Compound  Space group  Functional  Density [g/cm³]  Energy above competing phases [meV/atom]  Cohesive energy [eV/atom]
LaTiF7  Pmmn  r2SCAN+rVV10  4.69  29  5.74